Computed values

At the r2SCAN level, Ca3NiAl3Sn2 (space group P-62m) shows a bulk modulus of 61 GPa.

At the r2SCAN level, the Nd-Os compound Nd3Os (space group Pnma, No. 62) shows a formation energy of -0.12 eV/atom.

At the r2SCAN level, Ba3YRh2O9 (barium yttrium rhodium oxide) (space group P-3m1, No. 164) shows an elastic constant (C11) of 257 GPa, an elastic constant (C12) of 106 GPa, an elastic constant (C13) of 101 GPa, an elastic constant (C33) of 243 GPa, an elastic constant (C44) of 76.4 GPa and an elastic constant (C14) of 0.8 GPa.

At the r²SCAN+U level, K2MnCl2F2 (space group I4/mmm, No. 139) shows an energy above hull of 0.0 meV/atom and a density of 2.79 g/cm³.

At the HSE06 level, Na2MnV2S6 (sodium manganese vanadium sulfide) (space group C2/m, No. 12) shows a calculated band gap of 0.18 eV.

At the r2SCAN level, the Cr-Mn-Rh compound CrMnRh6 (space group P-6m2, No. 187) shows a volume of 13.6 Å³/atom.

At the r2SCAN level, the Y-Ni-In compound Y6NiIn2 (space group P-62m, No. 189) shows a nearest neighbours (Y–Ni) of 2.80 Å and a nearest neighbours (Y–In) of 3.26 Å.

At the r²SCAN+U level, Sr6MnIn(BO3)6 (space group P-1, No. 2) shows a mean spins with what they induce (Mn) of 4 μB.